Formula	Case	Method	Remark	Highest optical phonon frequency at Γ [cm^-1]
PtSe2	sheet, +1% uniaxial strain in its plane, at right angles to a shortest lattice vector, other dimensions held	PBEsol	without LO-TO splitting	230